Computed values

r²SCAN predicts that Cr₂CoNi in Pmmm has an elastic constant (C11) of 241 GPa, an elastic constant (C12) of 122 GPa, an elastic constant (C13) of 106 GPa, an elastic constant (C22) of 194 GPa, an elastic constant (C23) of 70.2 GPa and an elastic constant (C33) of 150 GPa. r²SCAN predicts that AgPtBr₂F₄ in C2/m has a nearest neighbours (Pt–F) of 1.95 Å, a nearest neighbours (Ag–F) of 2.37 Å and a nearest neighbours (Pt–Br) of 2.44 Å. r2SCAN+rVV10 predicts that Y4Te3S in Cmmm has an interband ε2 (3 eV) of 4.1 and an interband ε2 (5 eV) of 8.2. r²SCAN predicts that Sc6Ni16Ga7 in Fm-3m has an electrons per atom (filled shells, Ga 4p) of 2.8 and a band centre from the Fermi level (filled shells, Ga 4p) of -3.56 eV. r2SCAN+rVV10 shifted to the HSE06 gap predicts that Tl₂ZnBr₃Cl in P2₁/m has an onset of direct absorption at 1 per μm of 4.33 eV, a calculated onset above band gap of 0.17 eV, an onset of direct absorption at 10 per μm of 4.74 eV, a direct absorption at 589 nm of 0.00 per μm and an efficiency of an ideal solar cell 0.5 μm thick by direct absorption of 0.0 %. r²SCAN predicts that Mg₄Zr₃ in I4/mmm has a states at the Fermi level per eV per atom of its element (Zr 4d) of 1.05. r²SCAN predicts that HoPdSn in P6̄2m has a colour CIELAB (L*) of 75, a colour CIELAB (a*) of 4, a colour CIELAB (b*) of 5 and a colour CIELAB (C*) of 6. r2SCAN shifted to the HSE06 gap predicts that GaAsO₄ (gallium arsenate) in C222₁ has a refractive index at long wavelengths of 1.64, an electronic permittivity of 2.70, a refractive index at 589 nm of 1.66, a birefringence at long wavelengths of 0.032, a birefringence at 589 nm of 0.033 and a Abbe number of 51. r2SCAN shifted to the HSE06 gap predicts that SrBiNpO6 in P-31c has a refractive index at 589 nm (across c) of 2.35 and a refractive index at 589 nm (along c) of 2.03. r²SCAN gives V2Ru5Ir in Cm an electrons per atom (filled shells, V 3d) of 3.8, a band centre from the Fermi level (filled shells, V 3d) of -2.12 eV, an electrons per atom (filled shells, Ru 4d) of 7.2, a band centre from the Fermi level (filled shells, Ru 4d) of -2.98 eV, an electrons per atom (filled shells, Ir 5d) of 7.8 and a band centre from the Fermi level (filled shells, Ir 5d) of -3.87 eV. r²SCAN gives K₃Pu₂O₅F₂ in I4/mmm a calculated band gap with spin-orbit coupling of 0.00 eV. HSE06 predicts that brannerite-type manganese metavanadate has a sizes of the largest moments within atomic spheres (Mn) of 4.13 μB and a sizes of the largest moments within atomic spheres (V) of 0.12 μB.